Calculated properties

Formula & Space group & System & Method & Remark & Result & experiment \\
\hline
ZrTiSb$_{2}$Br$_{2}$ & - & 2D slab, constrained to the ZrTiAs$_{2}$Br$_{2}$ lattice & LDA & doubtful & electronic density of states near the Fermi level (within about 0.2 eV) 0.525 states/eV per atom & - \\
TiCo$_{2}$Ni & P4/mmm & - & LAK & doubtful & electronic density of states near the Fermi level (within about 0.2 eV) 0.476 states/eV per atom; mean Fermi velocity ⟨v$_{F}$⟩ 3.363 10⁵ m/s; DOS spin polarization near E$_{F}$ -84.77 %; largest on-site spin moment 1.381 μ_B & - \\
NbMoN$_{2}$ & P$\bar{3}$m1 & - & PBEsol & - & electronic density of states near the Fermi level (within about 0.2 eV) 0.407 states/eV per atom; mean Fermi velocity ⟨v$_{F}$⟩ 5.940 10⁵ m/s & - \\
Ca$_{2}$CrReO$_{6}$ & Fm$\bar{3}$m & - & PBE & doubtful & electronic density of states near the Fermi level (within about 0.2 eV) 0.230 states/eV per atom; DOS spin polarization near E$_{F}$ -99.79 %; largest on-site spin moment 1.951 μ_B & - \\
IrPt$_{2}$NiSi$_{4}$ & Pm & at 4 GPa & PBE & - & electronic density of states near the Fermi level (within about 0.2 eV) 0.254 states/eV per atom & - \\
ordered Cu$_{3}$P$_{1.5}$As$_{0.5}$ & R$\bar{3}$m & - & PBEsol & doubtful & electronic density of states near the Fermi level (within about 0.2 eV) 0.600 states/eV per atom & - \\
Li2NiIn & F-43m & +2.4% biaxial strain in the (111) plane & PBE & - & electronic density of states near the Fermi level (within about 0.2 eV) 0.470 states/eV per atom; mean Fermi velocity ⟨v$_{F}$⟩ 6.717 10⁵ m/s & - \\
CuSn & P6/mmm & -1.2% (0001) biaxial strain & PBEsol & - & electronic density of states near the Fermi level (within about 0.2 eV) 0.407 states/eV per atom; energy relative to the unstrained structure 2.056 meV/atom; mean in-plane normal stress in the tension-positive convention -1.128 GPa & - \\
Ti$_{2}$WMoSi$_{4}$ & Pm & biaxially strained by +3% in the (001) plane, cell otherwise fixed & LDA & - & electronic density of states near the Fermi level (within about 0.2 eV) 0.478 states/eV per atom; energy relative to the unstrained structure 34.54 meV/atom; mean in-plane normal stress in the tension-positive convention 12.32 GPa & - \\
Li$_{2}$AuSn & F$\bar{4}$3m & at 4.5 GPa & SCAN & - & electronic density of states near the Fermi level (within about 0.2 eV) 0.224 states/eV per atom; mean Fermi velocity ⟨v$_{F}$⟩ 11.40 10⁵ m/s & - \\
NaLiHg & P$\bar{6}$m2 & - & PBEsol & - & electronic density of states near the Fermi level (within about 0.2 eV) 0.511 states/eV per atom; mean Fermi velocity ⟨v$_{F}$⟩ 6.931 10⁵ m/s & - \\
carborundum & Pmm2 & - & PBEsol & - & electronic density of states near the Fermi level (within about 0.2 eV) 0.150 states/eV per atom & - \\
Ni$_{5}$AuSn$_{2}$ & Amm2 & constrained to the Cu$_{5}$AuSn$_{2}$ lattice & PBEsol & - & electronic density of states near the Fermi level (within about 0.2 eV) 0.796 states/eV per atom & - \\
hexagonal close-packed zinc metal & - & ε_[0001] = +1%, uniaxial & LDA & - & electronic density of states near the Fermi level (within about 0.2 eV) 0.194 states/eV per atom; mean Fermi velocity ⟨v$_{F}$⟩ 14.61 10⁵ m/s & - \\
GST-124 & R$\bar{3}$m & -0.5% (0001) biaxial strain & WC & doubtful & electronic density of states near the Fermi level (within about 0.2 eV) 0.330 states/eV per atom & - \\
L21 MnCo$_{2}$Si & - & - & PBEsol & - & electronic density of states near the Fermi level (within about 0.2 eV) 0.300 states/eV per atom; mean Fermi velocity ⟨v$_{F}$⟩ 5.189 10⁵ m/s; DOS spin polarization near E$_{F}$ 97.04 %; largest on-site spin moment 2.932 μ_B & ordered moment = 3.6 μB (L21, for Mn) \\